Calculated properties

Formula	Symmetry	System	Method	Remark	Result
reaction Ti(CH3)2Cp2* → Ti(CH2)(CH3)Cp2* + H* on Si-terminated C54-TiSi2(111) precovered with 5.5 I per nm²	-	slab area 1.82 × 10⁻¹⁴ cm² per cell	RPBE//rev-vdW-DF2	the layer rearranges into a higher form than its reference, and a lower one may exist	apparent activation barrier, referenced to the gas-phase reactant 2.77 eV; ETS(covered) − ETS(clean), both relative to the gas phase 1.58 eV
a-GaZnO (Ga:Zn = 2:1)	-	O atom (bonded to 1 Ga and 2 Zn at 1.84 to 1.97 Å), sample 8, generated by quenching, no defect introduced	LAK on r2SCAN geometries	such values missed their lab check; a learned potential made the glass	C_Q(¹⁷O) 3.38 MHz
adsorbed HCHO → adsorbed HCO + adsorbed H on Ru(0001) bearing 1.9 adsorbed chd per nm²	-	1.59 nm² cell, chd: 1,3-cyclohexadiene	optB88-vdW//rev-vdW-DF2	the same calculation in rev-vdW-DF2 missed its lab check on clean surfaces' barriers; the clean surface's cell may differ in width	ETS(covered) − ETS(clean), both relative to the gas phase -0.15 eV
4H-SiC	P63mc	Ti on Si's site next to interstitial N, 4H polytype, charge 0, spin 1/2, on the quasi-cubic site of Si, about Cs symmetry, nucleus: Ti with 1 N at 1.92 Å and 4 C at 2.01 to 2.06 Å, part of the defect, 1.92 Å from the atom with the most spin	HSE06	transition-metal guests' couplings missed their lab check	principal value of A(⁴⁷Ti) with the smallest magnitude 2.37 MHz; intermediate-magnitude principal value of the ⁴⁷Ti hyperfine tensor 2.52 MHz; ⁴⁷Ti hyperfine matrix eigenvalue with the largest absolute value 4.13 MHz; core-polarization (CP) term of the ⁴⁷Ti contact hyperfine interaction -0.95 MHz
zinc blende GaN with Be on 4.17% of the cation sites and Ti on 4.17% of the cation sites	-	stress-free, one quasi-random Ga44Be2Ti2N48 cell	r2SCAN+rVV10	-	Ga effective coordination number 4.0; d_mean(Ga), bond length 1.943 Å; Ti effective coordination number 4.0; d_mean(Ti), bond length 1.920 Å; Be effective coordination number 3.9; d_mean(Be), bond length 1.818 Å
oxygen-doped germanium (Fd-3m) with a substitutional dopant concentration of 3.4×10²⁰ cm⁻³ (0.781 at.%)	-	periodic array of neutral dopants, at the undoped r2SCAN lattice, site symmetry mm2, no spin-orbit coupling, conduction band edge taken at L	r2SCAN	not checked against measurements; another form is close in energy, and other methods may prefer it; its carriers are neither clearly free nor bound	conduction-band shift ΔEc relative to the undoped crystal, aligned at the host cores 0.030 eV; spectral weight retained by the conduction band edge 86 %; O character at the bottom of the conduction band 0.2 %
trigonal Ta2N	#164	isolated [10-10] wire in vacuum, 0.62 nm in diameter,, 12 atoms per unit cell, composition Ta8N4	PBEsol on rescaled r2SCAN geometries	not checked against measurements	energy per atom relative to the bulk crystal at 0 K 1.851 eV/atom; (E − E_bulk)/A at 0 K (A the nominal surface area) 3.46 J/m²
tetragonal (P42/nmc) ZrO2 with Ge on 3.12% of the cation sites and Ce on 3.12% of the cation sites	-	stress-free, one quasi-random Zr30GeCeO64 cell	r2SCAN+rVV10	not checked against measurements	computed band gap (counting any defect levels) 2.69 eV
initially clean W(110) surface with H at a coverage of 21.2 × 10¹⁴ cm⁻²	-	recoil ejection of W from the surface, kick along the outward normal to the W atom, which has 10 W-W and 4 W-H bonds to the surface and lies 1.21 Å below the highest atom, 0.85 nm² cell at 0 K, one trajectory after a recoil of 10.82 eV, the departing fragment being the kicked atoms with any ligands that hung on them, less any that have broken away	r2SCAN molecular dynamics	-	rise of the departing fragment at 16.19 fs 0.53 Å; rise of the departing fragment at 33.79 fs 1.05 Å; rise of the departing fragment at 51.39 fs 1.52 Å; rise of the departing fragment at 73.39 fs 2.04 Å; rise of the departing fragment at 99.79 fs 2.54 Å; rise of the departing fragment at 137.19 fs 3.02 Å
Rh(hfac)(CO)2 adsorbed on Rh(111) precovered with 10.2 Si per nm²	-	1.57 nm² cell, hfac: hexafluoroacetylacetonate	rev-vdW-DF2	the surface itself rearranges	longest carbon-carbon bond length in the adsorbate 1.54 Å; longest carbon-fluorine bond length in the adsorbate 1.36 Å
Al(100) surface carrying 12.6 adsorbed iodine atoms per nm², with no termination before adsorption	-	reaction HI(g) → I(surface) + 1/2 H2(g), periodic surface cell, 1.27 nm² in area	r2SCAN+rVV10	this method missed its lab check; a lower structure may exist; a rebuilt layer, which a real surface needn't reach	integral reaction energy at this coverage, averaged from zero coverage -1.25 eV
RuCl2* → RuCl* + Cl* on Al/Ru-terminated RuAl(110)	-	-	RPBE//rev-vdW-DF2	the barrier may be too low, as DFT didn't follow the whole path	intrinsic activation energy of the surface step, from the adsorbed reactant 0.39 eV